compound; system; functional; widest Br–Ga–O angle [°]
gaseous GaBr3(thf)⁺; doublet, cation of: tribromo(tetrahydrofuran)gallium; ωB97X-D3(BJ); 111